Calculated properties

According to LDA, Al3GaSe6 (R3) has an electron effective mass of 0.08 mₑ.

At the PBEsol level, TaNBr (Cmmm) (pressure: 16 GPa) shows a N(E) within ~0.2 eV of EF of 0.357 states/eV per atom.

At the HSE06 level, a sheet of ZnLu2S4 (remark: doubtful) shows an ionization potential of 6.9 eV.

According to PBE, a sheet of Sb2Se2Te (+1.5% biaxial strain in its plane) (remark: doubtful) has an E_vac − E_CBM of 5.1 eV.

At the RPBE level, Co8GeSi3 (Pm) shows a N(E) within ~0.4 eV of EF of 0.956 states/eV per atom, a spin polarisation near the Fermi level of -6.93 % and a largest local spin magnetic moment μ_spin of 0.411 μB.

At the PBE level, InGaAlN3 (P3m1) (biaxially strained by -0.75% in the (11-20) plane) shows a volume of 10 Å3/atom.

According to PBE, YPt2Ga2 (I4/mmm) (biaxially strained by -1.5% in the (110) plane) has a unit-cell parameter a of 4.180 Å, a lattice parameter c of 10.60 Å, a density of 11.10 g/cm^3, an average nearest-neighbor distance of 2.628 Å, a minimum first-shell distance around Y of 3.141 Å and a largest Y–ligand distance in the first coordination shell of 3.376 Å.

At the rev-vdW-DF2 level, B2Te3 (R-3c) shows a theoretical minimum direct band gap of 0.361 eV.

According to GW (G0W0 from PBE), Al4SbP3 (P-43m) (under uniaxial strain of -1% in the [001] direction) has a theoretical band gap of 1.1 eV.

According to PBEsol, rock-salt lanthanum antimonide (Fm-3m) has an avg. Fermi velocity vF of 5.173 10⁵ m/s.

According to PBE, Ag5Pb2O6 (P-31m) (-1.5% biaxial strain in the (11-20) plane, other dimensions held) has an average nearest-neighbor distance of 2.163 Å, a minimum first-shell distance around Pb of 2.259 Å and a largest Pb–ligand distance in the first coordination shell of 2.265 Å.

According to MACE-MPA-0 (machine-learned potential), CuPt-ordered InGaP2 (R3m) has a formation energy per atom of -0.3 eV/atom.

According to PBEsol, TiW2B6 (R-3m) has a N(E) within ~0.2 eV of EF of 0.400 states/eV per atom, a Hill shear modulus of 185.4 GPa, a Hill-averaged Young's modulus of 462.0 GPa, a C11 of 620.3 GPa, a C12 of 139.8 GPa and a C13 of 204.6 GPa.

According to PBEsol, CsCl-type ruthenium aluminide has a N(E) within ~0.2 eV of EF of 0.773 states/eV per atom, an avg. Fermi velocity vF of 5.696 10⁵ m/s, a free-carrier plasma energy averaged over all directions of 7.861 eV and a directionally averaged resistivity–mean free path product of 5.535 10⁻¹⁶ Ω m².

At the GLLB-SC level, CsRbSnF6 (P3m1) (biaxially strained by +1% in the (10-10) plane) shows an electron effective mass of 0.88 mₑ.

At the PET-OMAD-S (machine-learned potential) level, HfVNb2N4 (P2/m) (biaxially strained by -1.6% in the (100) plane) shows a volume of 10 Å3/atom.

According to PBE, YSc2In2N5 (R-3m) (-0.8% biaxial strain in the (0001) plane) has an electron effective mass of 0.34 mₑ.

At the LDA+U level, ThAu2 (P6/mmm) (at 3 GPa) shows a theoretical band gap of 0.0 eV.

According to PBE0@PBE, cesium strontium bromide (CsSrBr3) (Pnma) (biaxially strained by +2% in the (001) plane) has a theoretical minimum direct band gap of 6.345 eV.

According to MACE-MPA-0 (machine-learned potential), PbSiGe2 (P3m1) has a formation energy per atom of 0.2 eV/atom.

According to AM05, Ge2Bi2Te5 (Cm) has a theoretical minimum direct band gap of 0.272 eV.

At the PET-OMAD-S (machine-learned potential) level, 4H-silicon carbide (biaxially strained by +0.5% in the (0001) plane) shows a strain-induced change in total energy of 0.919 meV/atom and an avg. in-plane stress (+ = tension) of 2.819 GPa.

At the LAK level, Hf3VCN3 (Amm2) ([010]–[001] shear strain: +1.5%) shows a N(E) within ~0.2 eV of EF of 0.277 states/eV per atom, a spin polarisation near the Fermi level of 18.50 % and a largest local spin magnetic moment μ_spin of 1.917 μB.

According to r2SCAN, CuCdScO3 (P3m1) has a density of 6.311 g/cm^3, an average nearest-neighbor distance of 2.174 Å, a unit-cell parameter a of 3.240 Å, a lattice parameter c of 7.781 Å and an average nearest-neighbor distance at the 6-coordinate Sc site of 2.153 Å.